DFT results

ωB97X-D3(BJ) run on gas-phase abstraction Rh(C2H4)2(acac) + Br → Rh(CH3C(O)CHC(CH2)O)(C2H4)2 + HBr, acac: acetylacetonate finished: Rh Hirshfeld charge (first product) = 0.36 e, newly formed Br–H bond distance in product 2 = 1.42 angstrom, Mayer bond index for the Br-H bond formed in the second product = 0.99, Hirshfeld charge at the Br center of the second product = -0.10 e